DFT results

compound & symmetry & functional & result & experiment \\
\hline
CoNbBaAs$_{2}$ & #119 & r2SCAN & largest atomic moment 1.66 μB; magnetisation 0.00 T; size of the spin polarisation at Fermi level 0.0 %; lead of parallel spins over the best other order -96.9 meV per magnetic atom & - \\
HgAuAc & #187 & PBE & energy of formation -0.7 eV/atom & - \\
Zn$_{2}$LiBO$_{4}$ & #31 & r2SCAN & energy of formation -2.1 eV/atom & - \\
Ni$_{2}$MgLuB$_{8}$ & #38 & PET-OMat, Reuss's bound at 300 K, on a structure that the potential relaxed and DFT didn't & Reuss bulk modulus at 300 K by a learned potential 182.7 GPa & - \\
CdSnSBr2 & Cmcm & r2SCAN+rVV10 with independent particles and HSE06's gap & electronic permittivity by independent particles 5.72; Abbe number 12.3; spread of the onset of absorption between polarisations 0.23 eV; limiting solar efficiency of a film 500 nm thick 2.7 %; absorption coefficient at 589 nm 0.00 per μm & - \\
Ta$_{2}$O$_{3}$F$_{4}$ & #83 & HSE06 & static permittivity 22 & - \\
ZnIn2Se4 & P63mc & HSE06+D3 & calculated band gap 0.8 eV & ZnIn2Se4 (thiogallate, I-4): band gap = 1.74 eV (300 K, indirect, optical) \\
Hg2SeS & R3m & HSE06+D3 & calculated band gap 0.0 eV & - \\
MoSe$_{2}$ & #157 & r2SCAN+rVV10 & volume 21 Å³/atom & - \\
AgTlTe & #216 & r2SCAN & net moment 0.0 μB/atom & - \\
BaY2Bi4Te2 & P4mm & r2SCAN & width of the hyperbolic range of photon energy 1.41 eV; chroma C* 9; lightness L* 73; redness a* 5; yellowness b* 8; least plasma energy over polarisations 1.14 eV & - \\
TiBaNa$_{2}$S$_{4}$ & #122 & PBEsol & volume 24 Å³/atom & - \\
NaCa2 & P-3m1 & r2SCAN & energy of formation 0.1 eV/atom & - \\
RhMg$_{2}$ & #139 & r2SCAN+rVV10 & spin polarisation of the current, negative for the minority spin 0.0 %; root-mean-square Fermi velocity 8.20 10⁵ m/s; lowest plasma frequency of any direction 5.09 eV; resistivity times mean free path 13.1 10⁻¹⁶ Ω m²; resistivity times mean free path, along the best axis 10.5 10⁻¹⁶ Ω m²; resistivity times mean free path, along the worst axis 15.0 10⁻¹⁶ Ω m² & - \\
CoMnAs & #62 & r2SCAN & calculated band gap 0.0 eV & - \\
Ba2CaGa & Cmmm & r2SCAN & net moment 0.2 μB/atom & - \\
Sn$_{4}$Nb$_{2}$Zr$_{3}$ & #193 & a learned potential, Reuss's bound at 300 K, on a structure that the potential relaxed and DFT didn't & Reuss bulk modulus at 300 K by a learned potential 125.4 GPa & - \\
SnI$_{2}$·3H$_{2}$O & #5 & rev-vdW-DF2 & energy of formation -0.8 eV/atom & - \\
Pt6Si & P4/mmm & r2SCAN & energy of formation -0.3 eV/atom & - \\
AgIn3Se5 & C222 & r2SCAN+rVV10 & volume 28 Å³/atom & - \\
Ti$_{3}$Te & #221 & r2SCAN & logarithmic mean energy of the phonons that couple in r2SCAN 4.3 meV; London penetration depth without defects in r2SCAN 76 nm; coherence length without defects in r2SCAN 14 nm; spread of the superconducting gap over the Fermi surface in r2SCAN 42 %; product of λ and the phonons' mean square energy in r2SCAN 312 meV² & - \\
CsScV2O7 & R3m & r2SCAN & static permittivity 10 & - \\
Cd$_{2}$Au$_{5}$K$_{3}$ & #65 & r2SCAN & energy of formation -0.3 eV/atom & - \\
Ca3Au4 & R-3 & r2SCAN & net moment 0.0 μB/atom & - \\